{"compound": "(100) BaPtGa surface", "space_group": "P4/nmm", "system": "film thickness 6.9 Å", "method": "r²SCAN", "theoretical band gap [eV]": 0.0}
{"compound": "ordered V6MoSi0.5Ge0.5", "space_group": "Fm-3", "method": "PBEsol+DMFT", "theoretical band gap [eV]": 0.0}
{"compound": "(110) MgZrPdAg surface", "space_group": "F-43m", "system": "film thickness 9.3 Å", "method": "HSE06", "theoretical band gap [eV]": 0.0}
{"compound": "(100) Mg3Hf2TiN6 surface", "space_group": "C2/m", "system": "film thickness 19.8 Å", "method": "HSEsol", "theoretical band gap [eV]": 1.9}
{"compound": "Bi2In2Sb2Te9", "space_group": "Cm", "system": "two-dimensional crystal, 2 layers thick", "method": "HSE06+D3(BJ)", "theoretical band gap [eV]": 0.5}
{"compound": "ScTlGeCl6", "system": "(11-20) slab, around 10 Å in thickness, indices relative to the ordered structure's axes", "method": "r²SCAN", "theoretical band gap [eV]": 3.4}
{"compound": "IrSn2", "system": "(311) slab, with a thickness of about 8 Å", "method": "BEEF-vdW", "theoretical band gap [eV]": 0.0}
{"compound": "Hf2Ni4ZnAl", "space_group": "P-3m1", "method": "r²SCAN", "theoretical band gap [eV]": 0.0}
{"compound": "TiRh2Al3", "system": "(110) slab, thickness ≈ 8 Å, indices referred to the ordered cell, Ru substituted for the outermost Al", "method": "PBEsol", "theoretical band gap [eV]": 0.0}
{"compound": "ordered PtGe0.5Si0.5", "space_group": "Pmc2_1", "method": "HSE06", "theoretical band gap [eV]": 0.0}
{"compound": "ordered Cd0.25Hg0.75Te", "space_group": "I-42m", "method": "HSE06", "theoretical band gap [eV]": 0.3}
{"compound": "(001) EuNiSi2 surface", "space_group": "Cmcm", "system": "film thickness 6.0 Å", "method": "PBEsol", "remark": "not the ground state", "theoretical band gap [eV]": 0.0}
{"compound": "Mn2SnS6", "space_group": "C2/m", "system": "two-dimensional crystal, 1L", "method": "LDA", "theoretical band gap [eV]": 0.3}
{"compound": "ordered Cs0.75Rb0.25BaAs0.5Sb0.5", "space_group": "I4mm", "method": "HSE06", "theoretical band gap [eV]": 1.3}
{"compound": "SrNiH6", "space_group": "R-3m", "system": "(11-20) surface, 11.6 Å film", "method": "HSE06", "theoretical band gap [eV]": 2.9}
{"compound": "rubidium calcium chloride", "space_group": "R3c", "method": "PBEsol", "theoretical band gap [eV]": 5.2}
{"compound": "AuInTe2", "space_group": "P2_1", "method": "HSE06", "theoretical band gap [eV]": 0.7}
{"compound": "ScFe2SiC", "space_group": "Cmcm", "method": "HSE06", "theoretical band gap [eV]": 0.0}
{"compound": "YFeF6", "space_group": "Fm-3m", "system": "(001) surface, 4.1 Å film", "method": "HSE06", "theoretical band gap [eV]": 4.2}
{"compound": "ruthenium dinitride", "space_group": "Pnnm", "method": "HSEsol+SOC", "theoretical band gap [eV]": 0.0}
{"compound": "Ru3Pt2Ag", "space_group": "Cm", "method": "HSE06", "theoretical band gap [eV]": 0.0}
{"compound": "(010) IrPTe surface", "space_group": "Pmn2_1", "system": "film thickness 9.8 Å", "method": "sX-LDA", "theoretical band gap [eV]": 0.0}
{"compound": "BaAu2SiS2Se2", "space_group": "P21212", "method": "HSE06", "theoretical band gap [eV]": 1.8}
{"compound": "CuAgHPS4", "space_group": "P1", "method": "r2SCAN+D3(BJ)", "theoretical band gap [eV]": 2.0}
{"compound": "CaAs", "space_group": "P-62m", "method": "HSE06", "theoretical band gap [eV]": 0.4}
{"compound": "(110) Ni2AgAl3 surface", "space_group": "P4/mmm", "system": "film thickness 10.2 Å", "method": "HSE06", "theoretical band gap [eV]": 0.0}
{"compound": "FeCo4Cu3", "space_group": "Pmmm", "method": "r²SCAN", "theoretical band gap [eV]": 0.0}
{"compound": "Sc2BiO", "space_group": "P4/nmm", "method": "HSEsol", "theoretical band gap [eV]": 0.0}
{"compound": "YPd2Sn2", "space_group": "P4/nmm", "method": "HSE06", "theoretical band gap [eV]": 0.0}
{"compound": "Ge3SiC4", "space_group": "Cm", "method": "HSE12", "theoretical band gap [eV]": 0.7}
{"compound": "(010) scandium(III) telluride surface", "space_group": "C2/m", "system": "film thickness 12.2 Å", "method": "HSEsol", "theoretical band gap [eV]": 1.3}
{"compound": "(11-20) ordered Mg0.25Cd0.25Zn0.5Te surface", "space_group": "P3m1", "system": "film thickness 6.6 Å", "method": "PBEsol", "theoretical band gap [eV]": 2.1}